We ran ωB97M-V//ωB97X-D3(BJ) on gaseous Pt(OH)(hfac) (name: (hexafluoroacetylacetonato)(hydroxo)platinum) and found that its Pt 5d character of the excess-electron orbital in the relaxed anion is 49 %, its Pt 6s character of the excess-electron orbital in the relaxed anion is 31 %, its O 2p character of the excess-electron orbital in the relaxed anion is 15 % and its excess-electron orbital RMS radius (optimised anion) is 1.6 Å.